{"formula": "O2 adsorbed on Ge(100)-(2×1), with one SH and one H on each dimer, and every SH on the same side of the row", "case": "coverage 0.78 per nm², reacted: 2 of its O on 1 Ge, inserted into a surface bond, and in the surface 1 Ge-Ge bond opened", "xc": "ωB97M-V//r²SCAN+rVV10", "remark": "not checked against measurements; other products may be lower", "reactive adsorption energy from the gas (negative if exothermic) [eV]": -1.63}